{"compound": "demicheleite-(Br) (bismuth sulfobromide)", "method": "DFT-LDA", "theoretical largest eigenvalue gap in the neighborhood of the Fermi level [eV]": 1.745, "theoretical gap between the highest occupied and lowest unoccupied levels [eV]": 1.745, "experimental value": "optical gap 1.96 eV (optical absorption)"}
{"compound": "ordered Hg0.5Zn0.5Te", "space_group": "P3m1", "system": "substitutional bismuth on the mercury site (BiHg) (site 1 of 3), 16.7% Bi doping", "method": "DFT (PBE)", "a-axis length [Å]": 4.512, "c-axis length [Å]": 22.93, "mean dopant–neighbour distance over the 4 closest atoms [Å]": 3.148, "ΔV_atom/V_atom [%]": 1.611}